First-principles data

When gaseous Al(SH)3 (name: tris(sulfanyl)aluminium) is calculated with B2GP-PLYP-D3(BJ)//ωB97X-D3(BJ) (remark: not checked against measurements), the vertical ionization energy is 9.90 eV, the adiabatic ionization energy is 9.42 eV, the adiabatic electron affinity is 0.78 eV and the anion vertical detachment energy is 1.98 eV.
When gaseous Ru(PF3)4 (name: tetrakis(trifluorophosphine)ruthenium) is calculated with ωB97M-V//ωB97X-D3(BJ) (remark: not checked against measurements), the vertical ionization energy is 8.51 eV, the adiabatic ionization energy is 7.39 eV, the vertical electron affinity is 1.84 eV, the adiabatic electron affinity is 2.90 eV and the anion vertical detachment energy is 3.89 eV.
When gaseous MoF5Cl (name: chloropentafluoromolybdenum) is calculated with r2SCAN-D4//ωB97X-D3(BJ) (remark: not checked against measurements), the vertical ionization energy is 12.63 eV, the adiabatic ionization energy is 11.54 eV, the vertical electron affinity is 3.36 eV, the adiabatic electron affinity is 3.86 eV and the anion vertical detachment energy is 4.03 eV.
We ran CCSD(T)//ωB97X-D3(BJ) on gaseous FeBr(CO) (name: bromo(carbonyl)iron) (remark: not checked against measurements) and found that its vertical ionization energy is 8.66 eV, its adiabatic ionization energy is 8.10 eV, its vertical electron affinity is 1.44 eV, its adiabatic electron affinity is 1.69 eV and its anion vertical detachment energy is 1.78 eV.
When gaseous MoOBr4 (name: tetrabromooxomolybdenum) is calculated with CCSD(T)//ωB97X-D3(BJ) (remark: not checked against measurements), the vertical ionization energy is 9.77 eV, the adiabatic ionization energy (the cation is rearranged) is 9.19 eV, the vertical electron affinity is 4.26 eV, the adiabatic electron affinity is 4.52 eV and the anion vertical detachment energy is 4.53 eV.
When gaseous NbH (name: niobium monohydride) is calculated with r2SCAN-D4//ωB97X-D3(BJ) (remark: not checked against measurements), the vertical ionization energy is 7.27 eV, the adiabatic ionization energy is 7.26 eV and the vertical electron affinity is 0.52 eV.
We ran CCSD(T)//ωB97X-D3(BJ) on gaseous CaS (name: calcium monosulfide) (remark: not checked against measurements) and found that its vertical ionization energy is 6.89 eV, its adiabatic ionization energy is 6.67 eV, its vertical electron affinity is 1.30 eV, its adiabatic electron affinity is 1.42 eV and its anion vertical detachment energy is 1.41 eV.
When gaseous NbMe (name: methylniobium) is calculated with CCSD(T)//ωB97X-D3(BJ) (remark: not checked against measurements), the vertical ionization energy is 6.83 eV, the adiabatic ionization energy is 6.69 eV and the vertical electron affinity is 0.79 eV.
When gaseous Zr(O)H2 (name: dihydridooxozirconium) is calculated with PBE0-D3(BJ)//ωB97X-D3(BJ) (remark: not checked against measurements), the vertical ionization energy is 10.02 eV, the adiabatic ionization energy (the cation is rearranged) is 7.33 eV, the vertical electron affinity is 1.28 eV, the adiabatic electron affinity is 1.38 eV and the anion vertical detachment energy is 1.47 eV.
When gaseous In(dmae) (name: (2-dimethylaminoethoxo)indium) is calculated with ωB97M-V//ωB97X-D3(BJ) (remark: not checked against measurements), the vertical ionization energy is 7.82 eV and the adiabatic ionization energy is 7.60 eV.
When gaseous BH3(NH3) (name: amminetrihydridoboron) is calculated with CCSD(T)//ωB97X-D3(BJ) (remark: not checked against measurements), the vertical ionization energy is 10.78 eV and the adiabatic ionization energy is 9.24 eV.
We ran B2GP-PLYP-D3(BJ)//ωB97X-D3(BJ) on gaseous Ru(chd)(CO) (name: carbonyl(1,3-cyclohexadiene)ruthenium) (remark: not checked against measurements) and found that its vertical ionization energy is 7.51 eV, its adiabatic ionization energy is 6.95 eV, its vertical electron affinity is 0.57 eV, its adiabatic electron affinity is 0.81 eV and its anion vertical detachment energy is 0.91 eV.
We ran r2SCAN-D4//ωB97X-D3(BJ) on gaseous BMeI2 (name: diiodo(methyl)borane) (remark: this method's mean absolute error is over its lab check's limit) and found that its vertical ionization energy is 8.94 eV.
When gaseous NBr2 (name: nitrogen dibromide) is calculated with B2GP-PLYP-D3(BJ)//ωB97X-D3(BJ) (remark: not checked against measurements), the vertical ionization energy is 9.58 eV, the adiabatic ionization energy is 9.47 eV, the vertical electron affinity is 1.82 eV, the adiabatic electron affinity (the anion is in loosely held pieces) is 2.30 eV and the anion vertical detachment energy (the anion is in loosely held pieces) is 3.84 eV.
When gaseous BeCl (name: beryllium monochloride) is calculated with PBE0-D3(BJ)//ωB97X-D3(BJ) (remark: not checked against measurements), the vertical ionization energy is 8.88 eV, the adiabatic ionization energy is 8.79 eV, the vertical electron affinity is 0.96 eV, the adiabatic electron affinity is 1.05 eV and the anion vertical detachment energy is 1.19 eV.
When gaseous GaBr (name: gallium monobromide) is calculated with r2SCAN-D4//ωB97X-D3(BJ) (remark: this method's mean absolute error is over its lab check's limit), the vertical ionization energy is 9.60 eV.
When gaseous Mg(CF3)Cl (name: chloro(trifluoromethyl)magnesium) is calculated with ωB97M-V//ωB97X-D3(BJ) (remark: not checked against measurements), the vertical ionization energy is 11.08 eV, the adiabatic ionization energy is 10.01 eV, the vertical electron affinity is 0.38 eV, the adiabatic electron affinity is 1.11 eV and the anion vertical detachment energy is 1.83 eV.
When gaseous CoF2(OH) (name: difluoro(hydroxo)cobalt) is calculated with PBE0-D3(BJ)//ωB97X-D3(BJ) (remark: not checked against measurements), the vertical ionization energy is 11.79 eV, the vertical electron affinity is 2.67 eV, the adiabatic electron affinity is 3.12 eV and the anion vertical detachment energy is 3.69 eV.
When gaseous CH2F (name: fluoromethyl radical) is calculated with ωB97M-V//ωB97X-D3(BJ) (remark: not checked against measurements), the vertical ionization energy is 9.42 eV and the anion vertical detachment energy is 1.05 eV.
When gaseous NbOCl (name: chlorooxoniobium) is calculated with B2GP-PLYP-D3(BJ)//ωB97X-D3(BJ) (remark: not checked against measurements), the vertical ionization energy is 7.87 eV, the adiabatic ionization energy is 7.78 eV, the vertical electron affinity is 1.36 eV, the adiabatic electron affinity is 1.59 eV and the anion vertical detachment energy is 1.74 eV.
We ran r2SCAN-D4//ωB97X-D3(BJ) on gaseous AlH2(NEtMe2) (name: (ethyldimethylamine)dihydridoaluminium) (remark: not checked against measurements) and found that its vertical ionization energy is 6.14 eV, its adiabatic ionization energy is 5.20 eV, its adiabatic electron affinity is 0.15 eV and its anion vertical detachment energy is 0.64 eV.
We ran ωB97M-V//ωB97X-D3(BJ) on gaseous CF3C≡CF (name: tetrafluoropropyne) and found that its vertical ionization energy is 11.88 eV, its adiabatic ionization energy is 11.48 eV and its adiabatic electron affinity is 0.79 eV.
When gaseous As(NMe2)2 (name: bis(dimethylamido)arsenic) is calculated with B2GP-PLYP-D3(BJ)//ωB97X-D3(BJ) (remark: not checked against measurements), the vertical ionization energy is 6.27 eV, the adiabatic ionization energy is 5.73 eV, the vertical electron affinity is 0.29 eV, the adiabatic electron affinity is 0.80 eV and the anion vertical detachment energy is 1.13 eV.
We ran B2GP-PLYP-D3(BJ)//ωB97X-D3(BJ) on gaseous CF3OCH3 (name: methyl trifluoromethyl ether) and found that its vertical ionization energy is 12.34 eV and its adiabatic ionization energy is 11.47 eV.
We ran PBE0-D3(BJ)//ωB97X-D3(BJ) on gaseous GeMe3(Me-amd) (name: (N,N'-dimethylacetamidinato)trimethylgermane) (remark: not checked against measurements) and found that its vertical ionization energy is 7.37 eV and its adiabatic ionization energy is 7.05 eV.
We ran r2SCAN-D4//ωB97X-D3(BJ) on gaseous Ni(OH) (name: hydroxonickel) (remark: not checked against measurements) and found that its vertical ionization energy is 8.40 eV, its adiabatic ionization energy is 8.31 eV and its vertical electron affinity is 1.15 eV.
When gaseous GaClBr2 (name: dibromochlorogallium) is calculated with B2GP-PLYP-D3(BJ)//ωB97X-D3(BJ), the vertical ionization energy is 10.95 eV.
We ran ωB97M-V//ωB97X-D3(BJ) on gaseous S(OH)(OiPr) (name: hydroxo(isopropoxo)sulfur) (remark: not checked against measurements) and found that its vertical ionization energy is 8.76 eV, its adiabatic ionization energy is 8.09 eV, its adiabatic electron affinity (the anion is rearranged) is 1.17 eV and its anion vertical detachment energy (the anion is rearranged) is 2.19 eV.
We ran ωB97M-V//ωB97X-D3(BJ) on gaseous BCl2(OH) (name: dichloro(hydroxy)borane) (remark: not checked against measurements) and found that its vertical ionization energy is 11.73 eV and its adiabatic ionization energy is 11.21 eV.
When gaseous C3H6 (name: propene) is calculated with PBE0-D3(BJ)//ωB97X-D3(BJ), the vertical ionization energy is 9.72 eV and the adiabatic ionization energy is 9.37 eV.
We ran r2SCAN-D4//ωB97X-D3(BJ) on gaseous GeMe3Cl (name: chlorotrimethylgermane) (remark: not checked against measurements) and found that its vertical ionization energy is 9.79 eV and its adiabatic ionization energy is 9.25 eV.
We ran B2GP-PLYP-D3(BJ)//ωB97X-D3(BJ) on gaseous CHF2CF2CHF2 (name: 1,1,2,2,3,3-hexafluoropropane) and found that its vertical ionization energy is 12.64 eV and its adiabatic ionization energy is 11.55 eV.